Q: What does r2SCAN+rVV10 give for the reaction Zn-O + H2O → Zn-OH + H-O of one molecule with one Zn-O bond in amorphous InGaZnO4 (at one 1.89 Å bond picked as typical, with the attacked Zn bonded to 4 O, and the leaving O to 2 Ga and 1 Zn at angles of 114° and 128° to the bond) (remark: a learned potential made the glass; other bonds change too)?
A: The zero-point correction ΔE_ZPE for the intact molecule adjacent to the bond before reaction (vs. isolated molecule and pristine glass) is 0.12 eV.

Q: What does transition-state theory on rev-vdW-DF2//r2SCAN+rVV10 give for the etch step (*O)3SiF + HF(g) → (*O)2SiF2 + *OH (HF breaking the Si-O back bond) on amorphous SiO2 with an OH coverage of 4.1 nm⁻² (one Si at the site coordinated before the step to F at 1.58 Å and O at 1.60, 1.61 and 1.63 Å, 1.45 nm² simulation cell) (remark: r2SCAN+rVV10 missed its lab check on barriers; one patch of a glass that a learned potential made; one site of one small amorphous model; the reference surface relaxed to a lower form; the surface is metastable, as it has a lower form)?
A: The log10 of the pseudo-first-order rate constant in s⁻¹ per free site, from the gas at 1 Torr and 25 °C is -10.5, the log10 of the pseudo-first-order rate constant in s⁻¹ per free site, from the gas at 1 Torr and 250 °C is -5.0, the log10 of the pseudo-first-order rate constant in s⁻¹ per free site, from the gas at 1 Torr and 600 °C is -1.9, the lg(k/s⁻¹) at 25 °C, reactant already adsorbed is -6.9, the lg(k/s⁻¹) at 250 °C, reactant already adsorbed is 1.4 and the lg(k/s⁻¹) at 600 °C, reactant already adsorbed is 5.7.